[LAK on r2SCAN geometries] amorphous InGaZnO4, Ga atom (bonded to 4 O at 1.80 to 1.89 Å) (the higher in coupling of 2 such), defect-free, quenched sample 7 (remark: such values missed their lab check; a learned potential made the glass; the sign means little, as η is near 1): C_Q(⁷¹Ga) = 12.7 MHz
[r2SCAN] Ga₂O₃ (amorphous), Ga atom (neighbours O at 1.89, 1.91, 2.03 and 2.06 Å; H at 1.52 Å; nearest metal Ga at 2.84 Å; 1.52 Å from the defect) at an O vacancy holding one H (charge -1; as H on metal; the missing O was bonded to 3 Ga; nearest metals Ga at 1.6 Å, Ga at 1.6 Å, Ga at 2.1 Å, Ga at 3.3 Å and Ga at 3.4 Å) (remark: such values missed their lab check; a learned potential made the glass; metals trap two of the electrons, and in HSE06 such forms are almost never as stable as charge +1): C_Q(⁷¹Ga) = -36.7 MHz, electric field gradient asymmetry parameter = 0.19
[HSE06 on r2SCAN geometries] amorphous In-Ga-Zn oxide (In:Ga:Zn = 2:3:1), Ga atom (bonded to 4 O at 1.83 to 1.85 Å), defect-free, quenched sample 1 (remark: such values missed their lab check; a learned potential made the glass): C_Q(⁷¹Ga) = 13.6 MHz
[r2SCAN] a-InGaZnO (In:Ga:Zn = 1:2:1), Ga atom (bonded to 4 O; 3.18 Å from the defect) (the higher in coupling of 2 such) at interstitial H (charge +1; as a hydroxyl; nearest metals Zn at 2.5 Å, Zn at 2.5 Å, Zn at 2.5 Å, Ga at 3.2 Å and Ga at 3.2 Å) (remark: such values missed their lab check; a learned potential made the glass): C_Q(⁷¹Ga) = 14.0 MHz, electric field gradient asymmetry parameter = 0.29
[HSE06 on r2SCAN geometries] a-InGaZnO (In:Ga:Zn = 1:4:1), Ga atom (bonded to 5 O; 3.65 Å from the defect) at an O vacancy holding one H (charge -1; as H on metal; the missing O was bonded to 1 In and 2 Ga; nearest metals Ga at 1.5 Å, In at 1.6 Å, Ga at 2.3 Å, Ga at 3.3 Å and Zn at 3.6 Å) (remark: such values missed their lab check; a learned potential made the glass; metals trap two of the electrons, and in HSE06 such forms are almost never as stable as charge +1): C_Q(⁷¹Ga) = 24.4 MHz
[HSE06 on r2SCAN geometries] amorphous In-Ga-Zn oxide (In:Ga:Zn = 1:3:2), Ga atom (bonded to 4 O at 1.83 to 1.89 Å), defect-free, quenched sample 4 (remark: such values missed their lab check; a learned potential made the glass): C_Q(⁷¹Ga) = 14.4 MHz
[HSE06 on r2SCAN geometries] a-InGaZnO (In:Ga:Zn = 3:1:1), Ga atom (bonded to 5 O; to 4 O without the defect; 3.80 Å from the defect) at an O vacancy (charge +2; the missing O was bonded to 2 In and 1 Zn; nearest metals In at 2.6 Å, In at 2.6 Å, Zn at 2.9 Å, Ga at 3.1 Å and In at 3.5 Å) (remark: such values missed their lab check; a learned potential made the glass; includes a lasting rearrangement of the glass): C_Q(⁷¹Ga) = 16.7 MHz
[LAK on r2SCAN geometries] amorphous In-Ga mixed oxide with a molar In-to-Ga ratio of 1:5, Ga atom (bonded to 4 O; 3.25 Å from the defect) at an O vacancy holding two H (charge 0; as two H on metals; the missing O was bonded to 3 Ga; nearest metals Ga at 2.0 Å, Ga at 2.0 Å, Ga at 2.5 Å, Ga at 3.2 Å and Ga at 3.6 Å) (remark: such values missed their lab check; a learned potential made the glass): C_Q(⁷¹Ga) = 13.7 MHz
[r2SCAN] amorphous In-Ga-Zn oxide (In:Ga:Zn = 2:1:2), Ga atom (bonded to 4 O; 3.50 Å from the defect) at an O vacancy (charge 0; the missing O was bonded to 2 In and 2 Zn; nearest metals Zn at 1.8 Å, In at 1.9 Å, Zn at 2.2 Å, In at 2.5 Å and In at 2.9 Å) (remark: such values missed their lab check; a learned potential made the glass; it may ionize in a larger cell): C_Q(⁷¹Ga) = 19.1 MHz, electric field gradient asymmetry parameter = 0.02
[r2SCAN] a-InGaZnO (In:Ga:Zn = 1:1:2), Ga atom (bonded to 4 O at 1.81 to 1.85 Å), non-defective cell, melt-quench realization 4 (remark: such values missed their lab check; a learned potential made the glass): C_Q(⁷¹Ga) = -13.9 MHz, electric field gradient asymmetry parameter = 0.58